{"compound": "Heusler Ag2InSm", "method": "r²SCAN", "C11 [GPa]": 103, "C12 [GPa]": 72.6, "C44 [GPa]": 38.9}
{"compound": "Ga3La2MgPd4", "space_group": "P-4m2", "method": "r²SCAN", "V/N [Å^3/atom]": 20.0}
{"compound": "AlRu5Si2Y2", "space_group": "P4/mbm", "method": "r²SCAN", "volume-normalized absorption cross section of a small nanosphere in water (400–700 nm) [μm²/μm³]": 12, "volume-normalized absorption cross section of a small nanosphere in water (700–1350 nm) [μm²/μm³]": 7.8}
{"compound": "Hf2NbRh", "space_group": "P4/mmm", "method": "r²SCAN", "L* value": 81, "CIELAB a*": -1, "CIELAB b*": 5, "C*_ab": 5}
{"compound": "Al2CuFeIr2Ti2", "space_group": "P-4m2", "method": "r²SCAN", "V/N [Å^3/atom]": 13.7}
{"compound": "MgP2Zn2", "space_group": "P-3m1", "method": "GW (G₀W₀@r2SCAN)", "computed min. direct gap [eV]": 2.23, "QP weight at the VBM": 0.77, "quasi-particle pole strength at the conduction band bottom": 0.79, "computed band gap with SOC [eV]": 1.38, "computed E_g^dir (with SOC) [eV]": 2.22}
{"compound": "SbSc6Se3Si2", "space_group": "C2/m", "system": "121Sb Mössbauer effect", "method": "r²SCAN", "Sb isomer shift relative to InSb [mm/s]": 1.37, "quadrupole coupling eQV_zz at the Sb site [mm/s]": 0.49, "principal component of the electric field gradient at the antimony site [×10²¹ V/m²]": -1.13, "electric field gradient asymmetry η at the antimony nucleus": 0.32}
{"compound": "Ba4Zn3In", "space_group": "I4/mmm", "method": "r²SCAN", "principal component of the electric field gradient at the barium site [×10²¹ V/m²]": -2.26, "electric field gradient asymmetry η at the barium nucleus": 0.70, "magnitude of the Ba quadrupole coupling constant [MHz]": 12.9, "position of the highest-frequency peak in the barium NQR spectrum [MHz]": 6.97, "principal component of the electric field gradient at the indium site [×10²¹ V/m²]": -0.73, "electric field gradient asymmetry η at the indium nucleus": 0.00}